{"formula": "in-plane Si diffusion in the Σ5 (310)/[001] symmetric tilt GB of BCC Mo", "xc": "r²SCAN", "remark": "this method missed its lab check", "excess energy of Si on a substitutional site over the most favorable Si configuration there [eV]": 0.00, "relative energy of the Si interstitial or interstitialcy, referenced to the most stable Si state there [eV]": 0.49}